Computed values

With HSE06 hybrid DFT, we obtain for KZnSb (P63/mmc) a calculated Eg of 1.33 eV. Calculations on Rh3TlSnS2 (R-3m) with HSE06 hybrid DFT yield a calculated Eg of 0.37 eV.